tetragonal MgLa<sub>2</sub>InN (space group P4/mmm, tetragonal) | DFT-HSE06 (remark: without LO-TO splitting) | highest Γ-point phonon frequency 339 cm-1